Simulation summary

compound & symmetry & method & average nearest-neighbor distance at the 5-coordinate Si site [Å] \\
\hline
SiWO5 & Pm, monoclinic & PBEsol & 1.739 \\
ZrSiO4 (zirconium orthosilicate) & P21/m, monoclinic & PBEsol & 1.738 \\